[PBEsol] CaZrH6 [Fm-3m] (remark: without LO-TO splitting): highest phonon wavenumber at q = 0 (without LO–TO splitting) = 1800 cm⁻¹
[r2SCAN+D3(BJ)] Mg8SeSTe6 [Pm], -2% uniaxial strain along [010]: calculated minimum direct band gap = 3.075 eV
[rVV10] CNH6F [R3m], +0.5% biaxial strain in the (0001) plane (remark: without LO-TO splitting): highest phonon wavenumber at q = 0 (without LO–TO splitting) = 3049 cm⁻¹
[PBEsol] NaGaSe2 [I-42d]: static εr = 9.5
[GFN1-xTB (tight binding)] Ti6N [P-31m], +1.5% biaxial strain in the (0001) plane, other dimensions held: strain energy = 9.112 meV/atom, avg. in-plane stress (+ = tension) = 5.491 GPa
[AM05] Li6InSn [P-6m2]: atomic volume = 18.5 Å³ per atom
[PET-OMat-S (machine-learned potential)] AgIn2Ga3S4Se4 [P2]: polycrystalline transverse sound velocity = 1.916 km/s, Debye temperature from elastic constants = 214.9 K
[HSE06] TaTiZnGa [I-4m2]: wavenumber of the lowest-lying optical phonon at the Brillouin zone centre (negative if imaginary) = 137.7 cm⁻¹
[LDA] GaAl2P3 [P3m1], at 1.5 GPa: atomic volume = 19.8 Å³ per atom
[PBEsol] Hf3ZrO2S2 [P3m1]: wavenumber of the lowest-lying optical phonon at the Brillouin zone centre (negative if imaginary) = 69.47 cm⁻¹
[r2SCAN] Mg5SSe4 [I4/mmm]: atomic volume = 19.9 Å³ per atom
[EAM (force field)] TiAu4 [I4/m], +1.5% uniaxial strain along [100]: atomic volume = 17.4 Å³ per atom
[r2SCAN] FeNiP [P-62m], +5.4% shear strain between [11-20] and [0001]: calculated bandgap = 0.00 eV
[PBEsol+D3] Cs2MgH4 [I4/mmm], +2.4% biaxial strain in the (100) plane, other dimensions held: strain energy = 2.959 meV/atom, avg. in-plane stress (+ = tension) = 0.999 GPa
[r2SCAN-L] ScZn5 [F-43m]: mean density of states in a window of roughly ±0.2 eV centred on EF = 0.440 states/eV per atom
[r2SCAN] Fe2Co [P-3m1], +3% biaxial strain in the (0001) plane, other dimensions held: mean density of states in a window of roughly ±0.2 eV centred on EF = 0.382 states/eV per atom, spin polarization near EF = -32.46 %, largest on-site spin moment = 3.007 μ_B, strain energy = 28.27 meV/atom, avg. in-plane stress (+ = tension) = 12.43 GPa
[PBEsol] ilmenite-type ZnSnO3 (remark: without LO-TO splitting): highest phonon wavenumber at q = 0 (without LO–TO splitting) = 607 cm⁻¹
[r2SCAN] MgCuZnCdSe4 [I-4], at 2 GPa: change in cell volume = -3.166 %
[r2SCAN] Ti2Ru3Ni [R-3m]: bulk resistivity × MFP, c direction = 10.90 10⁻¹⁶ Ω m²
[MS-PBEl] CoPS [Pmn2_1], -2% uniaxial strain along [100]: calculated bandgap = 0.43 eV; vs experiment: unstrained CoPS (pyrite-type derivative, tetragonal): band gap 0.4 eV (298 K)
[AM05] Mg2CuAlSe4 [I-42m], +1.5% biaxial strain in the (100) plane: strain energy = 1.858 meV/atom, avg. in-plane stress (+ = tension) = 0.837 GPa
[SCAN+rVV10] CaAg2Te2 [P-3m1]: heat of formation = -0.75 eV atom⁻¹
[TM] tetragonal perovskite KNbO3: calculated bandgap = 1.65 eV
[HSE06] NaBC [P6_3/mmc]: photon energy at which the absorption coefficient reaches 10 μm⁻¹ = 2.223 eV, reflectance R at λ = 589 nm = 30.08 %, refractive index at a wavelength of 589 nm = 3.425, optical extinction coefficient at a wavelength of 589 nm = 0.118, refractive index at a wavelength of 193 nm = 1.947, optical extinction coefficient at a wavelength of 193 nm = 0.258